First-principles data

## cubic CoCu2 (Fm-3m, no. 225)
PET-OMat-S (machine-learned potential) results
K0: 107 GPa

## tetragonal zinc tin arsenide (I-42d, no. 122), keeping the ZnGeAs2 lattice
PBEsol results
K0: 100 GPa

## tetragonal Mg2HgSeTe2 (I-4m2, no. 119), keeping the Cd2HgSeTe2 lattice
PBEsol results
K0: 35 GPa

## tetragonal Ba3HfSn2O9 (P4/mmm, no. 123)
SevenNet-0+D3(BJ) (machine-learned potential) results
K0: 149 GPa